Computed values

Within r²SCAN, Cu at the Σ11 (332)[1-10] symmetric tilt grain boundary in bcc Mo (substituting for Mo 1.9 Å from the boundary plane, one solute atom per 0.93 nm²) (remark: this method missed its lab check) is found to have a dopant or impurity segregation energy, bulk Mo substitutional site as zero (negative if trapped) of -0.79 eV.